When the (11-1) surface of SrAu2Sb2 (space group P21/m) is calculated with r²SCAN+rVV10, the surface energy σ is 0.64 J/m2.